Simulation summary

## underdense amorphous InGaZnO4 of density 5.24 g/cm³, O atom (bonded to 2 Ga and 1 Zn; 2.85 Å from the defect) at an O vacancy holding one H (charge -1; as H on metal; the missing O was bonded to 2 In and 2 Zn; nearest metals In at 1.5 Å, In at 2.1 Å, Zn at 2.5 Å, Zn at 2.6 Å and Ga at 3.9 Å)
DFT-r2SCAN results
remark: such values missed their lab check; a learned potential made the glass; metals trap two of the electrons, and in HSE06 such forms are almost never as stable as charge +1
NQCC C_Q for ¹⁷O: 5.01 MHz
asymmetry parameter of the nuclear quadrupole interaction: 0.46

## Mo on Ti's site in amorphous TiSi, mean over sites
DFT-r2SCAN results
remark: not checked against measurements; a learned potential made the glass; sites were chosen for an easy hop of the host's atom
E_bind to an adjacent Ti vacancy (> 0 for attraction): -0.07 eV
barrier to jump into a neighbouring Ti vacancy: 1.15 eV
Ea(vacancy hop) − Ea(Ti self-hop), from barrier difference minus vacancy binding: 0.36 eV

## a-HfO2 (6.7 OH/nm²), reaction O-[C3H7Cl2Si]* + Hf(NMe2)4 → O-Hf(NMe2)3* + [C3H7Cl2Si]NMe2* (Hf(NMe2)4 = tetrakis(dimethylamido)hafnium) at a full inhibitor layer of trichloro(propyl)silane (bound by Si(nPr)Cl3 + H* → SiC3H7Cl2* + HCl; 2.5 per nm²), supercell area of 1.19 nm²
HSE06-D3(BJ)//r2SCAN+rVV10 results
remark: not checked against measurements; one patch of a glass that a learned potential made
transition-state energy relative to the separated reactants: 1.95 eV
transition-state energy relative to the adsorbed state: 2.89 eV

## clean Cu(111) surface, reaction [C4H9S]* + Hf(OtBu)4 → OtBu* + [C4H9S]Hf(OtBu)3* (Hf(OtBu)4 = tetrakis(tert-butoxo)hafnium) at a full inhibitor layer of butanethiol (bound by BuSH → C4H9S* + ½ H2; 6.1 per nm²), 1.48 nm² slab cell, gas phase at 10 Pa
transition-state theory on r2SCAN+rVV10 results
remark: not checked against measurements; a higher saddle may lie on the way; a surface atom is drawn up, over an unknown barrier; an inhibitor lifts off the surface, over an unknown barrier; an unconfirmed saddle; with estimated vibrations
log10 of the forward prefactor in s⁻¹ at 250 °C, with the adsorbed state as the initial state: 12.7
log10 of the first-order rate constant for reaction of the adsorbed species, in s⁻¹, at 250 °C: -17.3